First-principles data

With r2SCAN, we obtain for Ga₂CuAsS₂ (space group I4̄m2) (remark: without LO-TO splitting) a highest zone-center phonon of 349 cm-1.

Calculations on Ga₃InP₃Sb (space group P3m1) with PBEsol yield a shear modulus (Hill average) of 35.87 GPa, a Young's modulus (Hill average) of 91.30 GPa, an elastic constant C11 of 116.0 GPa, an elastic constant C12 of 48.51 GPa, an elastic constant C13 of 32.00 GPa and an elastic constant C33 of 146.4 GPa.

Calculations on LaYPtGe (space group Amm2) with optB88-vdW (remark: doubtful: it includes the strain energy of another functional's geometry) yield a formation energy of -1.1 eV/atom.

With N12, we obtain for Ag₄PdRh (space group Pmmm) a density of states within about 0.2 eV of the Fermi level of 0.552 states/eV per atom, a spin polarisation near the Fermi level of -26.90 % and a largest spin moment on one atom of 0.509 μB.

Calculations on Cu₆Ge₂S (space group P6̄2m) (at the lattice parameters of Pd₆Ge₂S) with HSE06 yield a theoretical band gap of 0.0 eV.

With SevenNet-0 (machine-learned potential), we obtain for GaAl₃S₄Se₂ (space group Cm) (remark: without LO-TO splitting) a highest zone-center phonon of 432 cm-1.

With PBEsol, we obtain for InGd₂ (space group P6₃/mmc) a density of states within about 0.4 eV of the Fermi level of 1.767 states/eV per atom, a spin polarisation near the Fermi level of -26.35 %, a highest zone-centre vibration of the computed cell of 139.3 cm⁻¹ and a largest spin moment on one atom of 7.312 μB.

With GFN1-xTB (tight binding), we obtain for VGa₃O₇ (space group R3m) (under biaxial strain of -1% in the (112̄0) plane) an energy relative to the unstrained cell of 1.281 meV/atom and a mean in-plane stress, positive in tension of -1.741 GPa.